Computed values

crystal  space group  functional  result
LiTl3Zr3S8  R-3m  r2SCAN  electron density-of-states effective mass 1.5 m_e; effective DOS N_c (T = 300 K) 4.7e+19 cm⁻³; energy separation to the next conduction band 0.00 eV; effective mass of a hole (m*_h) 0.41 m_e; hole density-of-states effective mass 0.57 m_e; N_V (300 K) 1.1e+19 cm⁻³
LaU2O7  P2_1/m, #11  r2SCAN+U  electron density-of-states effective mass 6.4 m_e; effective DOS N_c (T = 300 K) 4.1e+20 cm⁻³; energy separation to the next conduction band of the same spin 0.00 eV; energy distance to the bottom of the conduction band of opposite spin 0.07 eV; effective mass of a hole (m*_h) 3.7 m_e; hole density-of-states effective mass 2.6 m_e
SiHTe  C2/m, #12  r2SCAN+rVV10  electron density-of-states effective mass 1.1 m_e; effective DOS N_c (T = 300 K) 2.8e+19 cm⁻³; energy separation to the next conduction band 0.21 eV; effective mass of a hole (m*_h) 0.91 m_e; hole density-of-states effective mass 1.8 m_e; N_V (300 K) 5.8e+19 cm⁻³
Na2AsTe2  P2_12_12_1, #19  r2SCAN+rVV10  electron density-of-states effective mass 3.0 m_e; effective DOS N_c (T = 300 K) 1.3e+20 cm⁻³; energy separation to the next conduction band 0.00 eV; effective mass of a hole (m*_h) 2.4 m_e; hole density-of-states effective mass 3.5 m_e; N_V (300 K) 1.6e+20 cm⁻³